When MgVO3 (Cmcm, orthorhombic) (bands: r2scan) is calculated with DFT (r2SCAN), the width W of the frontier d bands is 0.75 eV, the strongest hopping in the frontier d bands is 0.125 eV and the spread of the frontier d orbitals' levels is 0.00 eV.